formula; case; functional; remark; Se 3d binding energy shift with respect to the pristine bulk [eV]
2H-tungsten(IV) selenide; complex of nitrogen on the selenium site and a hydrogen interstitial, 2H polytype, at the measured lattice, charge 0, atom: Se with 3 W at 2.52 to 2.54 Å, 3.2 Å from the defect; PBEsol ΔSCF on r²SCAN geometries; such values missed their lab check, which had only other elements; -0.04